Calculated properties

| Formula | Symmetry | Theory | Remark | Result |
|---|---|---|---|---|
| tetragonal YAu2Si2 | I4/mmm, #139 | r²SCAN | - | Wulff shape elongation 1; degree of flatness of the equilibrium particle shape 1.38; surface area fraction of the dominant form on the equilibrium crystal shape 63 %; mean surface energy of the equilibrium morphology 0.94 J/m²; nanoparticle formation energy (size 5 nm) -0.456 eV per atom; equilibrium crystal shape (ECS) sphericity Ψ 0.92 |
| tetragonal Sc2Ni2Sn | P4/mbm, #127 | r²SCAN | - | Wulff shape elongation 1; degree of flatness of the equilibrium particle shape 1.122; surface area fraction of the dominant form on the equilibrium crystal shape 35 %; mean surface energy of the equilibrium morphology 1.44 J/m²; nanoparticle formation energy (size 5 nm) -0.406 eV per atom; equilibrium crystal shape (ECS) sphericity Ψ 0.96 |
| hexagonal Ir7Sn4B3 | P63/m, #176 | r²SCAN | - | Wulff shape elongation 1.55; degree of flatness of the equilibrium particle shape 1; surface area fraction of the dominant form on the equilibrium crystal shape 50.1 %; mean surface energy of the equilibrium morphology 1.55 J/m²; nanoparticle formation energy (size 5 nm) -0.115 eV per atom; equilibrium crystal shape (ECS) sphericity Ψ 0.93 |
| orthorhombic Y2Ni2In | Cmmm, #65 | r²SCAN+rVV10 | - | Wulff shape elongation 1.07; degree of flatness of the equilibrium particle shape 1.01; surface area fraction of the dominant form on the equilibrium crystal shape 36 %; mean surface energy of the equilibrium morphology 1.488 J/m²; nanoparticle formation energy (size 5 nm) -0.299 eV per atom; equilibrium crystal shape (ECS) sphericity Ψ 0.95 |
| orthorhombic SrZnO2 | Pnma, #62 | r²SCAN+rVV10 | - | Wulff shape elongation 1.02; degree of flatness of the equilibrium particle shape 1.02; surface area fraction of the dominant form on the equilibrium crystal shape 38 %; mean surface energy of the equilibrium morphology 1.13 J/m²; nanoparticle formation energy (size 5 nm) -2.252 eV per atom; equilibrium crystal shape (ECS) sphericity Ψ 0.914 |
| In2Mo3O12 | Pbcn | r²SCAN | - | Wulff shape elongation 1.06; degree of flatness of the equilibrium particle shape 1.24; surface area fraction of the dominant form on the equilibrium crystal shape 37 %; mean surface energy of the equilibrium morphology 0.52 J/m²; nanoparticle formation energy (size 5 nm) -1.962 eV per atom; equilibrium crystal shape (ECS) sphericity Ψ 0.886 |
| trigonal Ba2Pd12Bi7 | P-3, #147 | r²SCAN+rVV10 | with most of the surface rearranged | Wulff shape elongation 1.19; degree of flatness of the equilibrium particle shape 1; surface area fraction of the dominant form on the equilibrium crystal shape 55 %; mean surface energy of the equilibrium morphology 0.81 J/m²; nanoparticle formation energy (size 5 nm) -0.290 eV per atom; equilibrium crystal shape (ECS) sphericity Ψ 0.92 |
| orthorhombic Y3MgIn2 | Cmmm, #65 | r²SCAN+rVV10 | - | Wulff shape elongation 1.04; degree of flatness of the equilibrium particle shape 1.036; mean surface energy of the equilibrium morphology 1.21 J/m²; nanoparticle formation energy (size 5 nm) -0.248 eV per atom; equilibrium crystal shape (ECS) sphericity Ψ 0.95 |
| orthorhombic TiRh5 | Cmmm, #65 | r²SCAN | - | Wulff shape elongation 1.01; degree of flatness of the equilibrium particle shape 1.1; mean surface energy of the equilibrium morphology 2.373 J/m²; nanoparticle formation energy (size 5 nm) -0.175 eV per atom; equilibrium crystal shape (ECS) sphericity Ψ 0.94 |
| Lu4BiP3 | I4/mmm | r²SCAN+rVV10 | - | Wulff shape elongation 1.13; degree of flatness of the equilibrium particle shape 1; surface area fraction of the dominant form on the equilibrium crystal shape 69 %; mean surface energy of the equilibrium morphology 0.79 J/m²; nanoparticle formation energy (size 5 nm) -1.304 eV per atom; equilibrium crystal shape (ECS) sphericity Ψ 0.80 |
| cubic Ca6Sn2O | Fm-3m, #225 | r²SCAN+rVV10 | with most of the surface rearranged | Wulff shape elongation 1; degree of flatness of the equilibrium particle shape 1; mean surface energy of the equilibrium morphology 0.85 J/m²; nanoparticle formation energy (size 5 nm) -1.081 eV per atom; equilibrium crystal shape (ECS) sphericity Ψ 0.929 |
| tetragonal AgInGeS4 | I-4, #82 | r²SCAN+rVV10 | - | Wulff shape elongation 1.08; degree of flatness of the equilibrium particle shape 1; surface area fraction of the dominant form on the equilibrium crystal shape 47 %; mean surface energy of the equilibrium morphology 0.64 J/m²; nanoparticle formation energy (size 5 nm) -0.385 eV per atom; equilibrium crystal shape (ECS) sphericity Ψ 0.94 |
| LiCa2FeN2 | P42/mnm | r²SCAN | - | Wulff shape elongation 1; degree of flatness of the equilibrium particle shape 1.1; mean surface energy of the equilibrium morphology 1.043 J/m²; nanoparticle formation energy (size 5 nm) -0.627 eV per atom |
| tetragonal Sc5GaTe4 | I4/m, #87 | r²SCAN+rVV10 | - | Wulff shape elongation 1; degree of flatness of the equilibrium particle shape 1.011; surface area fraction of the dominant form on the equilibrium crystal shape 40 %; mean surface energy of the equilibrium morphology 0.67 J/m²; nanoparticle formation energy (size 5 nm) -1.068 eV per atom; equilibrium crystal shape (ECS) sphericity Ψ 0.85 |
| Nb3Mo7 | C2/m | r²SCAN | - | Wulff shape elongation 1.01; degree of flatness of the equilibrium particle shape 1.01; mean surface energy of the equilibrium morphology 2.99 J/m²; nanoparticle formation energy (size 5 nm) 0.285 eV per atom; equilibrium crystal shape (ECS) sphericity Ψ 0.95 |
| monoclinic KV3O7 | C2/m, #12 | r²SCAN | - | Wulff shape elongation 1.04; degree of flatness of the equilibrium particle shape 1.67; surface area fraction of the dominant form on the equilibrium crystal shape 33 %; mean surface energy of the equilibrium morphology 0.543 J/m²; nanoparticle formation energy (size 5 nm) -2.542 eV per atom; equilibrium crystal shape (ECS) sphericity Ψ 0.87 |
| Heusler ScCu2Ga | - | r²SCAN | - | Wulff shape elongation 1; degree of flatness of the equilibrium particle shape 1; mean surface energy of the equilibrium morphology 1.524 J/m²; nanoparticle formation energy (size 5 nm) -0.232 eV per atom; equilibrium crystal shape (ECS) sphericity Ψ 0.98 |
| ScNb3(PO4)6 | R3 | r²SCAN+rVV10 | - | Wulff shape elongation 1 |
| oP10-CrB4 | - | r²SCAN | - | Wulff shape elongation 1.19; degree of flatness of the equilibrium particle shape 1.22; surface area fraction of the dominant form on the equilibrium crystal shape 48 %; mean surface energy of the equilibrium morphology 2.96 J/m²; nanoparticle formation energy (size 5 nm) -0.093 eV per atom; equilibrium crystal shape (ECS) sphericity Ψ 0.90 |
| tetragonal SrCu2O2 | I41/amd, #141 | r²SCAN+U | - | Wulff shape elongation 1.14; degree of flatness of the equilibrium particle shape 1; surface area fraction of the dominant form on the equilibrium crystal shape 60 %; mean surface energy of the equilibrium morphology 0.80 J/m²; nanoparticle formation energy (size 5 nm) -1.509 eV per atom; equilibrium crystal shape (ECS) sphericity Ψ 0.882 |
| orthorhombic Y2FeC4 | Ibam, #72 | r²SCAN | - | Wulff shape elongation 1.44; degree of flatness of the equilibrium particle shape 1.28; surface area fraction of the dominant form on the equilibrium crystal shape 38 %; mean surface energy of the equilibrium morphology 1.341 J/m²; nanoparticle formation energy (size 5 nm) -0.200 eV per atom; equilibrium crystal shape (ECS) sphericity Ψ 0.87 |
| tetragonal Fe7Al | I4/mmm, #139 | r²SCAN | - | Wulff shape elongation 1; degree of flatness of the equilibrium particle shape 1.04; mean surface energy of the equilibrium morphology 2.423 J/m²; nanoparticle formation energy (size 5 nm) 0.124 eV per atom; equilibrium crystal shape (ECS) sphericity Ψ 0.97 |
| monoclinic Zr6N5 | C2/m, #12 | r²SCAN | - | Wulff shape elongation 1; degree of flatness of the equilibrium particle shape 1.006; surface area fraction of the dominant form on the equilibrium crystal shape 33 %; mean surface energy of the equilibrium morphology 1.65 J/m²; nanoparticle formation energy (size 5 nm) -1.592 eV per atom; equilibrium crystal shape (ECS) sphericity Ψ 0.82 |
| orthorhombic Ca2Cu | Pnma, #62 | rev-vdW-DF2 | - | Wulff shape elongation 1.18; degree of flatness of the equilibrium particle shape 1.19; surface area fraction of the dominant form on the equilibrium crystal shape 28 %; mean surface energy of the equilibrium morphology 0.61 J/m²; nanoparticle formation energy (size 5 nm) 0.010 eV per atom; equilibrium crystal shape (ECS) sphericity Ψ 0.92 |